First-principles data

YAlSn2 in P4/mmm
functional: DFT-r2SCAN
Y 4d electron count per atom (filled states): 2.4
centroid of the occupied Y 4d PDOS (EF = 0): -2.85 eV
Al 3p electron count per atom (filled states): 1.9
centroid of the occupied Al 3p PDOS (EF = 0): -3.55 eV
Sn 5s electron count per atom (filled states): 1.4
centroid of the occupied Sn 5s PDOS (EF = 0): -7.31 eV

In2P2S6 in Pc
functional: r2SCAN+rVV10
In 5s electron count per atom (filled states): 1.4
centroid of the occupied In 5s PDOS (E_VBM = 0): -3.93 eV
In 5p electron count per atom (filled states): 1.2
P 3p electron count per atom (filled states): 2.9
S 3p electron count per atom (filled states): 4.5
centroid of the occupied S 3p PDOS (E_VBM = 0): -3.48 eV

NaAcCd2O4 in I4/mmm
functional: DFT-r2SCAN
Cd 4d electron count per atom (filled states): 9.9
centroid of the occupied Cd 4d PDOS (E_VBM = 0): -7.43 eV
Ac 6d electron count per atom (filled states): 1.4
centroid of the occupied Ac 6d PDOS (E_VBM = 0): -2.82 eV
Ac 5f electron count per atom (filled states): 0.6
centroid of the occupied Ac 5f PDOS (E_VBM = 0): -2.01 eV

Y4Ir in I4/m
functional: DFT-r2SCAN
Y 4d electron count per atom (filled states): 2.0
centroid of the occupied Y 4d PDOS (EF = 0): -1.49 eV
Ir 5d electron count per atom (filled states): 8.1
centroid of the occupied Ir 5d PDOS (EF = 0): -2.75 eV

FeSn2(CN)6 in P-3
functional: r2SCAN+rVV10
Fe 3d electron count per atom (filled states): 6.8
centroid of the occupied Fe 3d PDOS (E_VBM = 0): -1.74 eV
Sn 5s electron count per atom (filled states): 1.7
centroid of the occupied Sn 5s PDOS (E_VBM = 0): -3.84 eV
Sn 5p electron count per atom (filled states): 1.3
centroid of the occupied Sn 5p PDOS (E_VBM = 0): -3.73 eV

Ba5Ru2O10 in P63/mmc
functional: DFT-r2SCAN
Ba 5p electron count per atom (filled states): 5.9
centroid of the occupied Ba 5p PDOS (E_VBM = 0): -11.42 eV
Ru 4d electron count per atom (filled states): 5.6
centroid of the occupied Ru 4d PDOS (E_VBM = 0): -4.23 eV
O 2p electron count per atom (filled states): 5.1
centroid of the occupied O 2p PDOS (E_VBM = 0): -2.56 eV

NbNiRuZn in F-43m
functional: DFT-r2SCAN
Zn 3d electron count per atom (filled states): 9.9
centroid of the occupied Zn 3d PDOS (EF = 0): -7.37 eV

Cs3NdCr3O12 in C2/c
functional: DFT-r2SCAN
Cs 5p electron count per atom (filled states): 5.9
centroid of the occupied Cs 5p PDOS (E_VBM = 0): -5.87 eV
Nd 5d electron count per atom (filled states): 1.1
centroid of the occupied Nd 5d PDOS (E_VBM = 0): -2.77 eV
Cr 3d electron count per atom (filled states): 3.9
centroid of the occupied Cr 3d PDOS (E_VBM = 0): -3.46 eV

LaCuAg in C2/m
functional: DFT-r2SCAN
La 5d electron count per atom (filled states): 2.4
centroid of the occupied La 5d PDOS (EF = 0): -2.12 eV
La 4f electron count per atom (filled states): 0.2
centroid of the occupied La 4f PDOS (EF = 0): -1.85 eV
Cu 3d electron count per atom (filled states): 9.7
centroid of the occupied Cu 3d PDOS (EF = 0): -3.16 eV

CaNiGeN in P4/nmm
functional: DFT-r2SCAN
N 2p electron count per atom (filled states): 4.5
centroid of the occupied N 2p PDOS (EF = 0): -2.90 eV

Cs2Ca2Be3F12 in P2_13
functional: DFT-r2SCAN
Cs 5p electron count per atom (filled states): 5.9
centroid of the occupied Cs 5p PDOS (E_VBM = 0): -4.09 eV
F 2p electron count per atom (filled states): 5.7
centroid of the occupied F 2p PDOS (E_VBM = 0): -1.16 eV

Mn5Fe5Ga2 in C2/m
functional: DFT-r2SCAN
Mn 3d electron count per atom (filled states): 5.7
centroid of the occupied Mn 3d PDOS (EF = 0): -2.79 eV
Fe 3d electron count per atom (filled states): 6.8
centroid of the occupied Fe 3d PDOS (EF = 0): -2.58 eV
Ga 4s electron count per atom (filled states): 1.3
centroid of the occupied Ga 4s PDOS (EF = 0): -7.36 eV

Ta6Al7 in R-3m
functional: DFT-r2SCAN
Ta 5d electron count per atom (filled states): 4.1
centroid of the occupied Ta 5d PDOS (EF = 0): -2.31 eV
Al 3p electron count per atom (filled states): 2.3
centroid of the occupied Al 3p PDOS (EF = 0): -4.32 eV

C17H16N2O4S in P-1
functional: r2SCAN+rVV10
N 2p electron count per atom (filled states): 3.4
centroid of the occupied N 2p PDOS (E_VBM = 0): -5.41 eV
S 3p electron count per atom (filled states): 3.7
centroid of the occupied S 3p PDOS (E_VBM = 0): -4.07 eV

Cs3K3PbI8 in R-3m
functional: r2SCAN+rVV10
Cs 5p electron count per atom (filled states): 6.0
centroid of the occupied Cs 5p PDOS (E_VBM = 0): -7.29 eV
K 3p electron count per atom (filled states): 6.0
centroid of the occupied K 3p PDOS (E_VBM = 0): -12.56 eV
Pb 6s electron count per atom (filled states): 2.0
centroid of the occupied Pb 6s PDOS (E_VBM = 0): -6.47 eV

Mn2Pd8P in Immm
functional: DFT-r2SCAN
Mn 3d electron count per atom (filled states): 5.4
centroid of the occupied Mn 3d PDOS (EF = 0): -3.01 eV
Pd 4d electron count per atom (filled states): 9.3
centroid of the occupied Pd 4d PDOS (EF = 0): -2.88 eV
P 3p electron count per atom (filled states): 3.4
centroid of the occupied P 3p PDOS (EF = 0): -5.36 eV

HgGeTeO6 in P312
functional: DFT-r2SCAN
Hg 5d electron count per atom (filled states): 9.9
centroid of the occupied Hg 5d PDOS (E_VBM = 0): -4.30 eV
Ge 4s electron count per atom (filled states): 0.6
centroid of the occupied Ge 4s PDOS (E_VBM = 0): -7.85 eV
Ge 4p electron count per atom (filled states): 0.9
centroid of the occupied Ge 4p PDOS (E_VBM = 0): -4.72 eV

PtZr6N4 in Cmcm
functional: DFT-r2SCAN
Pt 5d electron count per atom (filled states): 8.8
centroid of the occupied Pt 5d PDOS (EF = 0): -4.24 eV
Zr 4d electron count per atom (filled states): 2.7
centroid of the occupied Zr 4d PDOS (EF = 0): -3.29 eV
N 2p electron count per atom (filled states): 4.1
centroid of the occupied N 2p PDOS (EF = 0): -5.15 eV

La4CoIn12 in Im-3m
functional: DFT-r2SCAN
In 5s electron count per atom (filled states): 1.1
centroid of the occupied In 5s PDOS (EF = 0): -5.30 eV
In 5p electron count per atom (filled states): 1.9
centroid of the occupied In 5p PDOS (EF = 0): -2.58 eV

RhSbTe in Pca21
functional: DFT-r2SCAN
Rh 4d electron count per atom (filled states): 8.4
centroid of the occupied Rh 4d PDOS (E_VBM = 0): -2.51 eV
Sb 5s electron count per atom (filled states): 1.7
centroid of the occupied Sb 5s PDOS (E_VBM = 0): -9.18 eV
Sb 5p electron count per atom (filled states): 3.1
centroid of the occupied Sb 5p PDOS (E_VBM = 0): -3.10 eV

CrAsSe3 in Pnma
functional: r2SCAN+rVV10
Cr 3d electron count per atom (filled states): 4.7
centroid of the occupied Cr 3d PDOS (E_VBM = 0): -2.05 eV
As 4s electron count per atom (filled states): 1.9
centroid of the occupied As 4s PDOS (E_VBM = 0): -10.79 eV
As 4p electron count per atom (filled states): 2.8
Se 4p electron count per atom (filled states): 4.4

LaRu2Al10 in Cmcm
functional: DFT-r2SCAN
La 5d electron count per atom (filled states): 2.5
centroid of the occupied La 5d PDOS (EF = 0): -2.68 eV
La 4f electron count per atom (filled states): 0.2
centroid of the occupied La 4f PDOS (EF = 0): -1.63 eV
Ru 4d electron count per atom (filled states): 7.7
centroid of the occupied Ru 4d PDOS (EF = 0): -2.63 eV

BiGa3(BO3)4 in R32
functional: DFT-r2SCAN
Bi 6s electron count per atom (filled states): 1.9
centroid of the occupied Bi 6s PDOS (E_VBM = 0): -8.16 eV
Bi 6p electron count per atom (filled states): 1.2
centroid of the occupied Bi 6p PDOS (E_VBM = 0): -4.27 eV
Ga 4s electron count per atom (filled states): 0.5
centroid of the occupied Ga 4s PDOS (E_VBM = 0): -7.09 eV

C4H6N6O in Cc
functional: r2SCAN+rVV10
N 2p electron count per atom (filled states): 3.5
centroid of the occupied N 2p PDOS (E_VBM = 0): -4.39 eV

Cu2AgGa2 in Cmmm
functional: DFT-r2SCAN
Cu 3d electron count per atom (filled states): 9.7
centroid of the occupied Cu 3d PDOS (EF = 0): -3.63 eV
Ag 4d electron count per atom (filled states): 9.8
centroid of the occupied Ag 4d PDOS (EF = 0): -5.20 eV
Ga 4s electron count per atom (filled states): 1.3
centroid of the occupied Ga 4s PDOS (EF = 0): -6.59 eV

Li2(SH)(SeH) in Pm
functional: DFT-r2SCAN
H 1s electron count per atom (filled states): 0.6
centroid of the occupied H 1s PDOS (E_VBM = 0): -4.30 eV
Se 4p electron count per atom (filled states): 4.9
centroid of the occupied Se 4p PDOS (E_VBM = 0): -1.55 eV
S 3p electron count per atom (filled states): 5.0
centroid of the occupied S 3p PDOS (E_VBM = 0): -2.00 eV

Na3LaAc2Te6 in C2/m
functional: r2SCAN+rVV10
Te 5s electron count per atom (filled states): 1.7
centroid of the occupied Te 5s PDOS (E_VBM = 0): -9.68 eV
Te 5p electron count per atom (filled states): 4.7
centroid of the occupied Te 5p PDOS (E_VBM = 0): -1.29 eV

Nb5Cu4Si4 in I4/m
functional: DFT-r2SCAN
Nb 4d electron count per atom (filled states): 4.4
centroid of the occupied Nb 4d PDOS (EF = 0): -2.46 eV
Cu 3d electron count per atom (filled states): 9.7
centroid of the occupied Cu 3d PDOS (EF = 0): -3.80 eV
Si 3p electron count per atom (filled states): 3.1
centroid of the occupied Si 3p PDOS (EF = 0): -3.84 eV

Cd3In2Cl8 in C2/m
functional: r2SCAN+rVV10
Cd 4d electron count per atom (filled states): 10
centroid of the occupied Cd 4d PDOS (E_VBM = 0): -7.71 eV
In 5s electron count per atom (filled states): 2.0
centroid of the occupied In 5s PDOS (E_VBM = 0): -1.76 eV
In 5p electron count per atom (filled states): 0.7
Cl 3p electron count per atom (filled states): 5.6

Rb2Cd2Po2S in C2/m
functional: r2SCAN+rVV10
S 3p electron count per atom (filled states): 5.4
centroid of the occupied S 3p PDOS (E_VBM = 0): -1.41 eV

GdAgP4O12 in P2_1/c
functional: DFT-r2SCAN
P 3p electron count per atom (filled states): 1.1
centroid of the occupied P 3p PDOS (E_VBM = 0): -6.51 eV
O 2p electron count per atom (filled states): 4.9
centroid of the occupied O 2p PDOS (E_VBM = 0): -3.91 eV

Ba3In(BO3)3 in R-3
functional: DFT-r2SCAN
Ba 5p electron count per atom (filled states): 5.9
centroid of the occupied Ba 5p PDOS (E_VBM = 0): -10.48 eV
In 5s electron count per atom (filled states): 0.5
centroid of the occupied In 5s PDOS (E_VBM = 0): -5.62 eV
In 5p electron count per atom (filled states): 0.8
centroid of the occupied In 5p PDOS (E_VBM = 0): -4.14 eV